The reaction Si-H + HBr → Si-Br + H2 of one molecule with one Si-H bond in amorphous hydrogenated silicon with 10 at.% hydrogen content (simulated as H₁₂Si₁₀₈) (at one 1.5 Å bond picked as typical, with the attacked Si bonded to H at 1.50, Si at 2.33, Si at 2.35 and Si at 2.48 Å, and the leaving H to 1 Si, with the molecule beside it, before it reacts) was studied in r²SCAN+rVV10 (remark: a learned potential made the glass), where its leaving-group distance d(Si–H_lg) at the attacked Si equals 1.56 Å, its Si–Br distance (attacked atom to the molecule's Br) equals 3.19 Å, its distance between the Br of the molecule and the transferred H equals 1.53 Å and its d(H_leaving–H_transferred) equals 1.19 Å.